{"compound": "NbSi3C4", "space_group": "P3m1", "system": "Va(Si)^{0} defect (site 3 of 3), supercell size: 32 atoms, reference: pure elements", "method": "PET-MAD-S 1.6 (machine-learned potential)", "formation enthalpy [eV]": 6.9}
{"compound": "CuSb2AlTe5", "space_group": "P3m1", "system": "Al(Cu)^{0} defect, supercell size: 36 atoms, reference: pure elements", "method": "LDA", "remark": "doubtful: it includes the strain energy of another functional's geometry", "formation enthalpy [eV]": -0.9}